{"compound": "AlAuTi (11-20)", "space_group": "P63/mmc, No. 194", "system": "8.8 Å film", "method": "DFT (LDA)", "DOS near E_F (about ±0.2 eV) [states/eV per atom]": 1.038}
{"compound": "Sc3SnO", "space_group": "P4/mbm", "method": "MGGAC", "DOS near E_F (about ±0.2 eV) [states/eV per atom]": 0.606}
{"compound": "NiPt2PdGe2 (11-20)", "space_group": "P3m1, No. 156", "system": "4.0 Å film", "method": "HISS", "DOS near E_F (about ±0.2 eV) [states/eV per atom]": 0.245}
{"compound": "AgFeY3 (010)", "space_group": "P21/m, No. 11", "system": "5.7 Å film", "method": "DFT-HSE06", "DOS near E_F (about ±0.2 eV) [states/eV per atom]": 0.668}